Simulation summary

Formula, Space group, Case, Functional, Mean distance to the nearest neighbour [Å], Distance between the film's outermost nuclei [Å], Shortest distance between two atoms [Å]
Au3SnSb2(100) slab, "I4/mmm, tetragonal", 4.0 Å film, r²SCAN, 2.649, 3.891, 2.647
LiYbCu2P2(10-10) slab, "P-3m1, trigonal", 10.2 Å film, r²SCAN, 2.380, 9.110, 2.190